rev-vdW-DF2 gives solid C8H12O8Si (SMILES CC(=O)O[Si](OC(C)=O)(OC(C)=O)OC(C)=O) (molecular crystal, space group P4̄21c, Z = 2 in the primitive cell) an average Si–O bond length of 1.656 Å, a minimum intermolecular O–H distance of 2.30 Å, a shortest intermolecular C···C distance of 3.56 Å and a minimum intermolecular O–C distance of 3.35 Å.
rev-vdW-DF2 predicts that solid C24H54O3Si3 (SMILES CC(C)(C)[Si]1(C(C)(C)C)O[Si](C(C)(C)C)(C(C)(C)C)O[Si](C(C)(C)C)(C(C)(C)C)O1) (molecular crystal, space group R3̄c, Z = 2 in the primitive cell) has an average Si–O bond length of 1.674 Å, an average Si–C bond length of 1.922 Å, a minimum intermolecular C–H distance of 2.70 Å, a shortest intermolecular H···H distance of 2.39 Å and a shortest intermolecular C···C distance of 3.73 Å.
rev-vdW-DF2 gives solid C16H48O2Si8 (SMILES C[Si](C)(C)O[Si]1(C)[Si](C)(C)[Si](C)(C)[Si](C)(O[Si](C)(C)C)[Si](C)(C)[Si]1(C)C) (molecular crystal, space group P21/c, Z = 2 in the primitive cell) an average Si–O bond length of 1.668 Å, an average Si–C bond length of 1.892 Å, a mean Si-Si bond length of 2.359 Å, a minimum intermolecular C–H distance of 2.84 Å, a shortest intermolecular H···H distance of 2.29 Å and a shortest intermolecular C···C distance of 3.82 Å.